Computed values

zincblende SiGe, B–F defect pair (B_Si–Fᵢ), an ordered alloy, charge -1, spin 1/2, about C3v symmetry, nucleus: Ge with 4 Si at 2.39 to 2.40 Å, 3.32 Å from the atom with the most spin, mean of 3 alike by HSE (remark: this charge is never the stable one; probably depends on the cell's size; the isotropic part lacks core polarization) → isotropic hyperfine coupling A_iso of the ⁷³Ge nucleus -17.2 MHz, ⁷³Ge anisotropic hf coupling A_aniso (A∥ = A_iso + 2A_aniso) 0.34 MHz
diamond-cubic Ge, Ti interstitial defect, at the measured lattice, charge +2, spin 1, about C3v symmetry, nucleus: Ge with 4 Ge at 2.44 to 2.45 Å, 6.18 Å from the atom with the most spin, mean of 3 alike by r²SCAN on HSE06 geometries (remark: a mean over unlike nuclei or directions; the isotropic part lacks core polarization) → isotropic hyperfine coupling A_iso of the ⁷³Ge nucleus -1.73 MHz, ⁷³Ge anisotropic hf coupling A_aniso (A∥ = A_iso + 2A_aniso) -0.10 MHz
α-quartz GeO₂ (P3₁21), F–Hf defect pair (F_O–Hf_Ge), charge 0, spin 1/2, about C1 symmetry, nucleus: Ge with 3 O at 1.75 to 1.77 Å, with the most spin by r²SCAN on HSE06 geometries (remark: this charge is never the stable one; the isotropic part lacks core polarization) → isotropic hyperfine coupling A_iso of the ⁷³Ge nucleus -532 MHz, ⁷³Ge anisotropic hf coupling A_aniso (A∥ = A_iso + 2A_aniso) -18.1 MHz
alpha-Al₂O₃ (R3̄c), Ge–Zr defect pair (Ge_Al–Zr_Al), charge +1, spin 1/2, about C3 symmetry, nucleus: Ge with 3 O at 1.82 Å, part of the defect and with the most spin by DD-PBE0 on HSE06 geometries (remark: this charge is never the stable one; the isotropic part lacks core polarization) → isotropic hyperfine coupling A_iso of the ⁷³Ge nucleus -987 MHz, ⁷³Ge anisotropic hf coupling A_aniso (A∥ = A_iso + 2A_aniso) -14.3 MHz